TiZrV2N4 (space group P3m1) by DFT (r2SCAN) => mean atomic volume 11.5 A^3/atom
Ti2SSe3 (space group Pm), +1.5% uniaxial strain along [100] by HSE06+D3(BJ) => mean atomic volume 19.9 A^3/atom
NbHfCN (space group R3m) by DFT (LDA) => mean atomic volume 11.1 A^3/atom
MgGa2Te4 (space group I-4) by WC => mean atomic volume 31.8 A^3/atom
In₂B₂PSb₃ (space group P3m1) by hybrid DFT (HSE06) => mean atomic volume 23.5 A^3/atom
Cu₂GaAlS₂Se₂ (space group C2) by DFT (r2SCAN) => mean atomic volume 20.0 A^3/atom
InGa₃As₂Sb₂ (space group Amm2) by PET-MAD-S 1.6 (machine-learned potential) => mean atomic volume 27.3 A^3/atom
Mg₃Zn₃S₂Te₃Se (space group Cm) by PET-OMat-S (machine-learned potential) => mean atomic volume 27.1 A^3/atom
MoSiGe (space group P3₂12) by DFT (r2SCAN) => mean atomic volume 14.1 A^3/atom
GaBr₂ (space group C2/m) by PBEsol+D4 (remark: doubtful: it relaxed to a cell whose proportions differ from the given one's by over 8%) => mean atomic volume 29.7 A^3/atom
LaAu₂ZnGa₂ (space group P3̄m1) by hybrid DFT (HSE06) => mean atomic volume 20.3 A^3/atom
KLuSe2 (space group P-3m1) by DFT (r2SCAN) => mean atomic volume 28.2 A^3/atom